DFT results

| Compound | System | Method | Remark | Result |
|---|---|---|---|---|
| O vacancy near the HfO2/SiO2/Si0.75Ge0.25(001) interface (Si0.75Ge0.25 strained to Si) | 1.3 Å into the amorphous SiO2 from interface 1, the upper (001) face of Si0.75Ge0.25 against SiO2, at a site bonded to 2 Si, Fermi level at the VBM of Si0.75Ge0.25, against O2 molecules | DFT-r2SCAN | one site in one model; not converged with the cell's size; not checked against measurements | formation energy (charge +2) 7.34 eV; formation energy (charge +1) 7.25 eV |
| CH on the Si-terminated (10-12) surface of NbSi2 precovered with 3.9 Cl/nm² | slab cell with a surface area of 1.53 nm² | RPBE//rev-vdW-DF2 | the same calculation in rev-vdW-DF2 missed its lab check on clean surfaces | formation energy (against CH4(g) and H2(g)) 0.95 eV; change in adsorption energy from the clean surface (positive if weaker) -0.17 eV |
| atomic H adsorbed on Ru(0001) precovered with 2.9 PF3 per nm² | 1.02 nm² cell | RPBE//rev-vdW-DF2 | the same calculation in rev-vdW-DF2 missed its lab check on clean surfaces | formation energy (against H2(g)) -0.45 eV; change in adsorption energy from the clean surface (positive if weaker) 0.02 eV |
| V_Ga near the Al2O3/In0.5Ga0.5As(001) interface with As termination | 8.4 Å into the In0.5Ga0.5As from interface 2, the lower As-terminated (001) face of In0.5Ga0.5As against Al2O3, at a site bonded to 4 As, Fermi level at the VBM of In0.5Ga0.5As, against α-Ga | DFT-HSE06 | one site in one model; the defect moves or rebonds away from this site; not converged with the cell's size; a hybrid's energy for a metal is a doubtful reference; not checked against measurements | formation energy (charge +1) 2.50 eV |
| COOH on Ir(111) in the presence of preadsorbed EtCp (1.2 ligands/nm²) | slab cell with a surface area of 1.61 nm² | optB88-vdW//rev-vdW-DF2 | the same calculation in rev-vdW-DF2 missed its lab check on clean surfaces | formation energy (against H2O(g), CH4(g) and H2(g)) 0.86 eV |
| CH2N(CH2)CH2 adsorbed on Al/Cu-terminated η2-CuAl(001) (axes b < c < a) | - | optB88-vdW//rev-vdW-DF2 | the same calculation in rev-vdW-DF2 missed its lab check | formation energy (against CH4(g), NH3(g) and H2(g)) 2.51 eV |
| near-interfacial C-site Si in the SiO2/4H-SiC(1-100) system | 2.1 Å into the 4H-SiC from interface 2, at a site bonded to 4 Si, Fermi level at the VBM of 4H-SiC, against Si and graphite | DFT-r2SCAN | one site in one model; includes a wider rearrangement of the stack; its depth differs with its charge; not checked against measurements | formation energy (charge +3) 4.15 eV; formation energy (charge +2) 3.71 eV |
| O interstitial near the amorphous HfO2/amorphous InGaZn4O7 interface | 1.6 Å into the amorphous HfO2 from interface 2, bonded to 1 O at charge +2, bonded to 1 Hf + 1 In + 2 Zn at charge -2, Fermi level at the VBM of amorphous InGaZn4O7, against O2 molecules | HISS | one site in one model; its depth differs with its charge; not checked against measurements | formation energy (charge +2) -2.68 eV; formation energy (charge +1) -1.41 eV |
| Rh(C2H4)2Cp adsorbed on Rh(211) precovered with 7.9 NH per nm² | slab cell with a surface area of 1.78 nm² | rev-vdW-DF2 | this method missed its lab check on clean surfaces | formation energy (against Rh(C2H4)2Cp(g)) -0.86 eV |
| SiH3SiH2SiH2* on Si-terminated CoSi2(111) precovered by PF3* at 1.8 nm⁻² | slab cell with a surface area of 1.12 nm² | optB88-vdW//rev-vdW-DF2 | the same calculation in rev-vdW-DF2 missed its lab check on clean surfaces | formation energy (against SiH4(g) and H2(g)) -0.90 eV |
| interstitial hydrogen close to the interface of amorphous Al2O3 with the (001) face of In2O3 in the bixbyite structure | 1.2 Å into the amorphous Al2O3 from interface 1, bonded to 1 O at charge +1, bonded to 2 In at charge -1, Fermi level at the VBM of bixbyite In2O3, against H2 molecules | DFT-HSE06 | one site in one model; its depth differs with its charge; not checked against measurements | formation energy (charge -1) 4.18 eV |
| CH3O adsorbed on Mo(110) precovered with 8.9 Cl per nm² | 1.12 nm² cell | optB88-vdW//rev-vdW-DF2 | the same calculation in rev-vdW-DF2 missed its lab check on clean surfaces; the layer rearranges into a higher form than its reference, and a lower one may exist | formation energy (against CH4(g), H2O(g) and H2(g)) 0.34 eV; change in adsorption energy from the clean surface (positive if weaker) 0.97 eV |